DFT results

Formula; Space group; Case; Theory; Remark; Formation enthalpy [eV]
ordered In₀.₄Ga₀.₆As₀.₆Sb₀.₄; Cm; neutral Ga on the Sb site (next to 3 Ga and 1 In), 30-atom cell, from the pure elements; DFT (PBEsol); -; 1.12
4H-ZnS; P6₃mc; neutral S monovacancy (site 2 of 2), under -1.5% of biaxial strain in the (0001) plane, 32-atom cell, Zn-rich; MACE-MPA-0 (machine-learned potential); -; 1.91
ordered Ga₁.₅Al₀.₅O₃; Cm; neutral O monovacancy (site 6 of 6), 30-atom cell, from the pure elements; PBE+D3; doubtful: it includes the strain energy of another functional's geometry; 5.43
ordered Sc₀.₇₅Al₀.₂₅N; C2/m; neutral Sc on the Al site, 32-atom cell, from the pure elements; r2SCAN meta-GGA; doubtful: it includes the strain energy of another functional's geometry; -1.80
Ga2BAl3N6; P31m; neutral Al-on-Ga antisite, 36-atom cell, from the pure elements; rSCAN; doubtful: it includes the strain energy of another functional's geometry; -1.89
Na6AsPS8; P-4; neutral Na vacancy (site 3 of 4), 32-atom cell, from the pure elements; LAK; doubtful: it includes the strain energy of another functional's geometry; 3.35
C1 N1 Zr3; R3c; neutral interstitial N, 30-atom cell, from the pure elements; PET-OMat-S (machine-learned potential); -; -3.34
ScSbSeTe2; R3m; neutral Te interstitial, 35-atom cell, from the pure elements; rSCAN; doubtful: it includes the strain energy of another functional's geometry; 3.01
Mg1 O6 Zn5; P3m1; neutral Mg on the Zn site (site 5 of 5), 36-atom cell, from the pure elements; DFT (PBEsol); -; -2.46
MnFe2Al; Immm; neutral Al vacancy, under +0.75% of biaxial strain in the (100) plane ({110} on the underlying cubic axes), 32-atom cell, from the pure elements; DFT (PBEsol); -; 4.23
As2 Pd1; Pa3̄; neutral interstitial Pd, 24-atom cell, As-rich; r2SCAN meta-GGA; doubtful: it includes the strain energy of another functional's geometry; 3.01
B1 Mg2 O6 V1; R3; neutral B monovacancy, 40-atom cell, from the pure elements; DFT (PBEsol); -; 9.98
Ti2CN; Pmmn; neutral C-on-N antisite, 32-atom cell, from the pure elements; PET-OMAD-S (machine-learned potential); -; 2.10
Al1 Nb1 O4; I4̄m2; neutral interstitial O, 30-atom cell, from the pure elements; r2SCAN meta-GGA; -; 1.30
δ-MoN; P6₃mc; neutral N monovacancy (site 2 of 2), 32-atom cell, N-rich; PET-OMAD-S (machine-learned potential); -; 2.21
S1 Se1 Sn1; I4₁md; neutral interstitial Se, 24-atom cell, from the pure elements; PET-OMat-S (machine-learned potential); -; 1.25